{"compound": "Al3Cu2", "space_group": "P-3m1", "system": "chlorine displaced off-center from the aluminum lattice site, Al 1a site", "method": "PBEsol", "remark": "not checked against measurements", "relative formation energy of Cl (most stable site = 0) under extreme Cu-rich conditions, at which a native defect forms at no energy cost [eV]": 0.38, "relative formation energy of Cl (most stable site = 0) under extreme Al-rich conditions, at which a native defect forms at no energy cost [eV]": 1.01, "defect formation energy relative to the lowest-energy Cl site, with chemical potentials halfway between their extremes [eV]": 0.68}